DFT results

We ran MACE-MPA-0 (machine-learned potential) on Sc3Hf3FeTe2 (Amm2) and found that its E_form is -0.54 eV/atom.
We ran DFT-r2SCAN on RuIr (P-3m1) (remark: doubtful: it includes the strain energy of another functional's geometry) and found that its E_form is -0.02 eV/atom.
When GaAl3O6 (Cm) is calculated with MACE-MPA-0 (machine-learned potential), the E_form is -2.87 eV/atom.
We ran DFT-PBE on NbSe2 (P63/mmc) (remark: doubtful: it includes the strain energy of another functional's geometry) and found that its E_form is -0.83 eV/atom.
When ScYAlN3 (Cc) is calculated with DFT-PBEsol (remark: doubtful: it includes the strain energy of another functional's geometry), the E_form is -1.63 eV/atom.
When GaAl5AsP5 (Pmm2) is calculated with DFT-PBE, the E_form is -0.57 eV/atom.
When CaAl2C2 (P2/m) is calculated with r2SCAN+D3(BJ) (remark: doubtful: it includes the strain energy of another functional's geometry), the E_form is 0.05 eV/atom.
We ran DFT-PBE on In6P4SbAs (Cm) (remark: doubtful: it includes the strain energy of another functional's geometry) and found that its E_form is -0.19 eV/atom.
When Al4As3PO16 (I-4) is calculated with DFT-PBEsol (remark: doubtful: it includes the strain energy of another functional's geometry), the E_form is -2.20 eV/atom.
We ran PW91 on LaY3Zr4O14 (R-3m) (remark: doubtful: it includes the strain energy of another functional's geometry) and found that its E_form is -3.60 eV/atom.
We ran r2SCAN+rVV10 on a free-standing 2D crystal of 1T-HfS2 (P-3m1) (1 layer) (remark: doubtful: it includes the strain energy of another functional's geometry) and found that its E_form is -1.82 eV/atom.
We ran DFT-PBEsol on Hf3Ta2C5 (Immm) and found that its E_form is -0.89 eV/atom.